Simulation summary

With r2SCAN, we obtain for InP (F-43m) (under a constant hydrostatic pressure of 8 GPa, in tension along [111], other stresses relaxed, stress and strain counted from the hydrostatic state) a d(In–P) of the most stretched bond at tensile strain ε = 0% of 2.478 Å, a d(In–P) of the most stretched bond at tensile strain ε = 1% of 2.485 Å, a d(In–P) of the most stretched bond at tensile strain ε = 2.5% of 2.497 Å, a d(In–P) of the most stretched bond at tensile strain ε = 5% of 2.521 Å, a d(In–P) of the most stretched bond at tensile strain ε = 7.5% of 2.550 Å and a d(In–P) of the most stretched bond at tensile strain ε = 10% of 2.585 Å. Calculations on the surface reaction CCHCH2CCCH2CH2CHO* + O* ⟶ CCHCH2CCCH2CH2CO* + OH* on the Ru(0001) slab with rev-vdW-DF2 (remark: not checked against measurements) yield an energy change of the surface reaction, each species adsorbed on its own of 0.25 eV. Calculations on the Ag_Hf defect in HZO (Pc, #7) (alloy with ordered site occupancies, energetically preferred defect structure taken separately for each charge) with HSE06 (remark: not checked against measurements) yield a formation enthalpy change ΔHf of the defect (q = -1, EF = E_VBM) at -1.5% hydrostatic volumetric strain of 21 meV, a formation enthalpy change ΔHf of the defect (q = -1, EF = E_VBM) at +1.5% hydrostatic volumetric strain of -28 meV, a strain-induced shift in formation energy under -2% in-plane biaxial strain on (001), q = -1, EF = E_VBM of -152 meV, a strain-induced shift in formation energy under +2% in-plane biaxial strain on (001), q = -1, EF = E_VBM of 84 meV, a formation energy change ΔE_form at the VBM for defect charge -1 (uniaxial stress ∥ [100], -1% strain) of -12 meV and a formation energy change ΔE_form at the VBM for defect charge -1 (uniaxial stress ∥ [100], +1% strain) of 8 meV. Calculations on gaseous InCl2(AsH3)⁺ (singlet, cation of: (arsine)dichloroindium) with ωB97X-D3(BJ) yield an In partial atomic charge (Hirshfeld) of 0.72 e, a Hirshfeld atomic charge of each Cl of -0.13 e and a Hirshfeld charge on the arsine ligand of 0.54 e. Calculations on a surface O atom (bonded to 2 H and Zn; donating 2 H bonds to O; 0.6 Å above the adsorbate-free surface's top heavy atom) beside reacted BCl3 (split into BCl (on O) and 2 × Cl (on Zn)) on hydroxyl-terminated wurtzite ZnO(0001) with bridging OH at a surface density of 5.6 nm⁻² (adsorption density 0.92 nm⁻²) with HSE06 ΔSCF on r²SCAN+rVV10 geometries (remark: its lab check passed, but had no case like this; the slab has an unscreened polarization field; the slab's own field lowers the top's lines by roughly 0.2 eV against the substrate's; other products may be lower) yield an O 1s core-electron binding energy (CEBE) from the adsorbate-free substrate's vacuum level on a scale anchored to one measured line of 536.11 eV and an O 1s BE shift from the substrate signal of 2.99 eV. With r2SCAN, we obtain for polar orthorhombic (Pca21) Hf0.5Zr0.5O2 with La on 6.25% of the cation sites and Ta on 6.25% of the cation sites (stress-free, one quasi-random Hf14Zr14La2Ta2O64 cell, lowest unconstrained path found for polarization reversal in 32 formula units) (remark: not checked against measurements) an energy barrier for polarization reversal of 32.5 meV per formula unit. With scalar-relativistic MP2, we obtain for the isolated neutral N–O diatomic system (vs. Ecm, classical scattering on the repulsive part of V(r), lowest state found) (remark: not checked against measurements) a momentum transfer cross-section σmt at a collision energy of 100 eV of 1.14 Å², a momentum transfer cross-section σmt at a collision energy of 300 eV of 0.657 Å², a momentum transfer cross-section σmt at a collision energy of 1000 eV of 0.264 Å² and a momentum transfer cross-section σmt at a collision energy of 3000 eV of 0.0883 Å². Calculations on gas-phase fragmentation of the MoCl3⁻ anion to MoCl2⁻ and atomic chlorine with ωB97M-V//ωB97X-D3(BJ) (remark: not checked against measurements) yield a reaction energy for dissociation at 0 K of 4.10 eV.